Calculated properties

a mean-field microkinetic model on r²SCAN+rVV10//rev-vdW-DF2 (worse than guessing on published processes) run on thermal ALD of CoSi on Co/Si-terminated CoSi(100) from Co(iPr-amd)2, then SiH2I2, doses: 10 Pa for 2 s then 100 Pa for 10 s, with 5 s purges, iPr-amd: N,N'-diisopropylacetamidinate (remark: this model missed its lab check; growth from the precursor alone may be false; the precursor already loosens a ligand as it lands; the model has no sink for the precursor's carbon, so any that stays limits growth; some by-products' volatility is assumed; the precursor may be bound too weakly, as this method favours another spin; the slab's lower magnetic state isn't used; no growth of CoSi, with solid SiC favoured; that may be false, as this functional puts deposition too far uphill) finished: net areal density of Co atoms added per cycle at 400 °C = 0.052 atoms/nm², net areal density of Si atoms added per cycle at 400 °C = 0.10 atoms/nm²
a mean-field microkinetic model on r²SCAN+rVV10//rev-vdW-DF2 (worse than guessing on published processes) run on Co(CH₂CHCH₂)(CO)₃/Si₂H₆ thermal ALD of CoSi₂ (Co(CH₂CHCH₂)(CO)₃ dosed first) on Co/Si-terminated CoSi₂(110), doses: 10 Pa for 2 s then 100 Pa for 10 s, with 5 s purges (remark: this model missed its lab check; the model has no sink for the precursor's carbon, so any that stays limits growth; no growth of CoSi2, with solid SiC favoured; that may be false, as this functional puts deposition too far uphill) finished: net areal density of Co atoms added per cycle at 100 °C = 0.00 atoms/nm², net areal density of Si atoms added per cycle at 100 °C = 0.00 atoms/nm²